trigonal In3PBi2 (P3m1, no. 156) / rMS-RPBEl / calculated electronic band gap: 0.00 eV
orthorhombic HfSr2S4 (Pbam, no. 55) / GW (G0W0@HSE06) / calculated electronic band gap: 2.93 eV
CdCu2GeTeSe3 (Cm) / DFT-r2SCAN (remark: doubtful: the gap is so narrow that the bands may be crossed or inverted) / calculated electronic band gap: 0.12 eV
tetragonal ordered ZnSe0.25Te0.75 (I-42m, no. 121) / HLE16 / calculated electronic band gap: 2.14 eV
triclinic YLaO4 (P1, no. 1), +3% biaxial strain in the (010) plane / DFT-HSE06 / calculated electronic band gap: 4.33 eV
tetragonal FeAuI4 (I-4, no. 82), on the lattice of AgFeI4 / DFT-HSE06 / calculated electronic band gap: 1.34 eV
tetragonal SnCu2MgTe4 (P-42m, no. 111) / DFT (LDA) / calculated electronic band gap: 0.00 eV
orthorhombic HfSi (Cmcm, no. 63) / r²SCAN-L / calculated electronic band gap: 0.00 eV